Simulation summary

r2SCAN+rVV10 gives hexagonal In9Se8 in P-6m2, No. 187 a calculated bandgap energy of 0.0 eV.
hybrid DFT (HSE06) gives orthorhombic AgS in Pnnm, No. 58 a calculated bandgap energy of 1.4 eV.
DFT (r2SCAN) gives triclinic Hf15RuO32 in P1, No. 1 (spin polarization neglected) a calculated bandgap energy of 1.1 eV.
hybrid DFT (HSE06) predicts that orthorhombic zinc metatitanate (ZnTiO3) in Imma, No. 74 has a calculated bandgap energy of 4.1 eV. In experiments on ZnTiO3 (R-3), the band gap is 3.06 eV.
DD-RSH-CAM with spin-orbit coupling predicts that monoclinic Sr3MgCdAs2Se2 in P2/m, No. 10 has a calculated bandgap energy of 2.1 eV.
hybrid DFT (HSE06) predicts that monoclinic CdIn2SnN4 in Pc, No. 7 has a calculated bandgap energy of 0.7 eV.
r2SCANh predicts that trigonal NiTc2O8 in P-3, No. 147 has a calculated bandgap energy of 3.8 eV.
DFT (r2SCAN) gives orthorhombic Y8RhSe7 in Cmmm, No. 65 a calculated bandgap energy of 0.0 eV.